First-principles data

Q: What does GGA-PBE give for N_i^{0} in AlGaIn2N4 (space group I-4, tetragonal) (vs. pure elements, 32 atoms/cell)?
A: The E_f is 4.17 eV.

Task: estimate the GGA-PBE result for O_i^{0} in AlP (space group Imm2, orthorhombic) (32-atom supercell at -1% equibiaxial strain parallel to (110), Al-rich growth conditions) (remark: doubtful: it includes the strain energy of another functional's geometry).
Answer: E_f -1.39 eV

Task: estimate the PET-MAD-S 1.6 (machine-learned potential) result for V_As^{0} in AlAsInSb (space group P3m1, trigonal) (vs. pure elements, 36 atoms/cell).
Answer: E_f 2.88 eV

Task: estimate the GGA-PBE result for a neutral Pt-on-Zr antisite in ZrTiPt2Sn2 (space group R3m) (24-atom cell, from the pure elements).
Answer: E_f 3.84 eV

Q: What does PET-OMat-S (machine-learned potential) give for a neutral H interstitial in ZrReSi (space group P31m) (27-atom cell, from the pure elements)?
A: The E_f is 0.29 eV.

Q: What does LAK give for V_Ge^{0} in GeSi3 (space group Pmn21, orthorhombic) (32-atom supercell at +1.5% equibiaxial strain parallel to (001), Si-rich growth conditions) (remark: doubtful: it includes the strain energy of another functional's geometry)?
A: The E_f is 4.63 eV.

Task: estimate the GGA-PBEsol result for B_i^{0} in rutile-type IrO2 (24-site supercell, μ_Ir at the Ir-rich limit).
Answer: E_f 0.51 eV

Q: What does GGA-PBEsol give for a neutral Ba-on-La antisite in BaLaAl2Si2 (space group P6/mmm) (36-atom cell, from the pure elements)?
A: The E_f is 1.22 eV.

Q: What does rev-vdW-DF2 give for S_Se^{0} (site 3 of 3) in Pt4S4Se3Te (space group P1, triclinic) (vs. pure elements, 24 atoms/cell)?
A: The E_f is -0.10 eV.

Task: estimate the LDA result for a neutral K vacancy in KFeF3 (space group I4/mcm) (30-atom cell, from the pure elements) (remark: doubtful: it includes the strain energy of another functional's geometry).
Answer: E_f 3.11 eV

Q: What does GGA-PBE give for a neutral N interstitial in Ti (space group Fm-3m) (27-atom cell, from the pure elements)?
A: The E_f is -3.83 eV.

Task: estimate the SevenNet-l3i5 (machine-learned potential) result for N_i^{0} in N8Si5Zr (space group I-4, tetragonal) (vs. pure elements, 28 atoms/cell).
Answer: E_f 2.33 eV